{"formula": "(10-10) wurtzite indium(III) phosphide surface", "case": "14.4 Å film", "xc": "DFT (PBEsol)", "electron affinity [eV]": 4.2, "experiment": "InP (F-43m): electron affinity = 4.35 eV"}
{"formula": "rhombohedral bismuth(III) telluride", "sg": "R-3m", "case": "two-dimensional structure, 1 layer", "xc": "PBE+D3(BJ)", "electron affinity [eV]": 4.3, "experiment": "Bi2Te3 (R-3m): electron affinity = 5.2 eV"}
{"formula": "(110) zinc-blende gallium(III) nitride surface", "case": "4.9 Å film", "xc": "DFT (PBEsol)", "electron affinity [eV]": 4.3, "experiment": "GaN (wurtzite, P63mc): electron affinity = 4.1 eV (298 K)"}
{"formula": "strontium sulphide", "case": "(110)-oriented film, about 8 Å thick", "xc": "DFT (PBE)", "electron affinity [eV]": 1.9}